At the r²SCAN level, TiMn4Sn (space group F-43m) shows a shear modulus of 62.2 GPa, a Young's modulus E of 137 GPa, a Poisson's ratio of 0.10, a theoretical density of 7.32 g cm⁻³, a bulk modulus under hydrostatic loading of 56.8 GPa and a Ranganathan–Ostoja-Starzewski anisotropy index of 0.12.
At the r2SCAN+U level, Na2Li2CoTeO6 (space group C2) shows an electron effective mass m* parallel to the reciprocal axis a* of 0.53 m_0, an electron effective mass along b of 0.54 m_0 and a conduction-band effective mass along c of 0.65 m_0.
At the r2SCAN+rVV10 level, Co₂PtTe₆ (space group #162) shows an incompressibility of 56 GPa.
According to r²SCAN, Cr₅MnSi₂ (space group #115) has a mean atomic volume of 11.6 Å³ per atom.
According to r²SCAN, Zr₄CuAg (space group #123) has a Re(ε) at 633 nm of 0.05 and an ε″(633 nm) of 24.
At the r2SCAN+U level, NaTl₂Cr₃F₁₂ (space group #12) shows an electron effective mass along b of 2.1 m_0 and an electron effective mass along a of 42 m_0.
At the r²SCAN level, K2PuPd3H12 (space group R-3m) shows a Bader partial charge averaged over K sites of 0.83 e, a Bader partial charge averaged over Pu sites of 1.78 e, a Bader partial charge averaged over Pd sites of 0.08 e and a Bader partial charge averaged over H sites of -0.31 e.
At the r²SCAN level, BaSn3O4 (space group P-62c) shows a Pugh's ratio B/G of 1.76, a longitudinal sound velocity v_L of 3.45 km/s, a shear sound velocity of 1.96 km/s, an average sound velocity of 2.18 km/s, a Debye temp. of 241 K and a theoretical minimum κ_L of 0.57 W/(m·K).
At the HSE level, C₂H₇N₇O₃ (space group #43) shows a calculated band gap of 4.98 eV.
At the r2SCAN shifted to the HSE06 gap + SOC level, La₃BiO₄Cl₄ (space group #38) shows a long-wavelength index of refraction of 2.07, a clamped-ion dielectric permittivity ε(∞) of 4.28, an index of refraction n for 589 nm light of 2.12, an optical birefringence (λ → ∞) of 0.068, a birefringence Δn at 589 nm of 0.075 and an Abbe number of 29.
According to r²SCAN, GdIr₄B₄ (space group #86) has an occupation n_5d per Gd atom of 1.9, an occupied Gd 5d band center relative to the Fermi level of -3.53 eV, an occupation n_4f per Gd atom of 7.1, an occupied Gd 4f band center relative to the Fermi level of -5.54 eV, an occupation n_5d per Ir atom of 7.8 and an occupied Ir 5d band center relative to the Fermi level of -4.10 eV.
According to r²SCAN, Ag₅F₇ (space group #2) has a Pugh's ratio B/G of 6.13, a longitudinal sound velocity v_L of 3.49 km/s, a shear sound velocity of 1.28 km/s, an average sound velocity of 1.45 km/s, a Debye temp. of 178 K and a theoretical minimum κ_L of 0.57 W/(m·K).
At the r2SCAN+rVV10 level, C₂₄H₂₂O₄ (space group #2) shows a hole effective mass m_h* at 7° from [010] of 3.3 m_0, a hole effective mass m_h* at 25° to the [101] axis of 19 m_0 and a hole effective mass m_h* at 14° to the [10−1] axis of 43 m_0.
According to r²SCAN, La₁₂Zn₅In (space group #71) has a shortest Zn–Zn bond length of 2.59 angstrom, a minimum La–Zn interatomic distance of 3.02 angstrom and a minimum La–In interatomic distance of 3.41 angstrom.
At the r2SCAN+U shifted to the HSE06 gap level, BaFeAtO₆ (space group #149) shows a long-wavelength index of refraction of 2.00, a clamped-ion dielectric permittivity ε(∞) of 4.01, an index of refraction n for 589 nm light of 2.12, an optical birefringence (λ → ∞) of 0.115, a birefringence Δn at 589 nm of 0.184 and a direct absorption onset at α = 1 μm⁻¹ of 2.36 eV.
According to r2SCAN+rVV10, La2Y3ScTe6 (space group C2/m) (remark: metallic, and in good metals electrons carry most of the heat) has a Pugh's ratio B/G of 2.59, a longitudinal sound velocity v_L of 3.97 km/s, a shear sound velocity of 2.00 km/s, an average sound velocity of 2.25 km/s, a Debye temp. of 216 K and a theoretical minimum κ_L of 0.46 W/(m·K).
According to r2SCAN+U, Ca₂FeSbO₆ (space group #14) has a Pugh's ratio B/G of 1.88, a longitudinal sound velocity v_L of 7.60 km/s, a shear sound velocity of 4.24 km/s, an average sound velocity of 4.72 km/s, a Debye temp. of 620 K and a theoretical minimum κ_L of 1.7 W/(m·K).
According to HSE, BaPuCl₆ (space group #148) has a calculated minimum direct band gap of 2.93 eV.
According to r2SCAN+U, BaFe(AsO4)2 (space group C2) has a magnetization of 0.41 T.
According to HSE, CuMnScSe₃ (space group #11) has a calculated minimum direct band gap of 1.16 eV.
According to HSE, Rb₃Ac₂UTe₆ (space group #12) has a calculated minimum direct band gap of 1.63 eV.
According to HSE, Cs₃TlCr₂Br₉ (space group #164) has a calculated band gap of 0.00 eV.
At the r2SCAN+rVV10 level, Ag₆BiBr₁₂ (space group #148) shows a mean atoms-in-molecules (AIM) basin volume for Ag of 21.3 Å^3, a mean atoms-in-molecules (AIM) basin volume for Bi of 21.1 Å^3 and a mean atoms-in-molecules (AIM) basin volume for Br of 35.7 Å^3.
According to r2SCAN+U, CoV₃(PO₄)₆ (space group #1) has a density-of-states mass of conduction electrons of 12 m_0, an effective DOS N_c (T = 300 K) of 1.1e+21 per cm³, a separation between the lowest conduction band and the next one of the same spin of 0.00 eV, a separation between the spin-up and spin-down conduction band minima of 0.01 eV, a hole effective mass m_p* of 9.9 m_0 and a valence band DOS mass of 9.1 m_0.